* CsHSe [R3m, rhombohedral], (11$\bar{2}$0) surface, 11.2 Å thin film: DFT-PBEsol E$_{vac}$ − E$_{VBM}$ 4.37 eV